First-principles data

According to r²SCAN+rVV10, Mg2In3Bi2 [C2/m] has a g(E_F) of 0.34 per eV per atom. At the r2SCAN level, Ba2Pd3Au [R-3m] shows an atomic volume of 22.2 A^3/atom.